Hf5TiTe6 in P-62m, No. 189 / PET-OMat-S (machine-learned potential) / E_f: -0.7 eV per atom
ordered Bi3Te1.5S2.5 in Cm, No. 8 / N12 (remark: doubtful: it includes the strain energy of another functional's geometry) / E_f: -0.2 eV per atom
chalcopyrite Ga0.5Al0.5As / r2SCAN / E_f: -0.5 eV per atom
ordered Mg0.25Zn0.75Se0.125S0.375Te0.5 in Fmm2, No. 42 / HSE06 / E_f: -0.8 eV per atom
Sr3SnGe2F18 in R32, No. 155 / HSE06 / E_f: -3.2 eV per atom
MgCuAgI4 in I-4, No. 82 / PET-MAD-S 1.6 (machine-learned potential) / E_f: -0.8 eV per atom
Nb2V3Ru in Cmmm / LAK (remark: doubtful: it includes the strain energy of another functional's geometry) / E_f: -0.1 eV per atom
Cr2HfVN4 in R3m, No. 160 / r2SCAN / E_f: -1.1 eV per atom
Pd2AuZn3 in P4/mmm / r2SCAN / E_f: -0.5 eV per atom
W4Ta3Mo9 in Pm-3m, No. 221 / r2SCAN / E_f: -0.1 eV per atom
TiPd4Al3 in R-3m / PBEsol / E_f: -0.8 eV per atom
Y5AgSe4 in C2/m, No. 12 / PBEsol / E_f: -1.5 eV per atom
K2SrZn2Se2S2 in Cm, No. 8 / PBEsol / E_f: -1.2 eV per atom
TiTaNbRh in P4mm / PET-OMat-S (machine-learned potential) / E_f: -0.4 eV per atom
HfTiMoNi in F-43m / HSE06 (remark: doubtful: it includes the strain energy of another functional's geometry) / E_f: -0.2 eV per atom
TaMoN in P4/nmm, No. 129 / PET-MAD-S 1.6 (machine-learned potential) / E_f: -0.9 eV per atom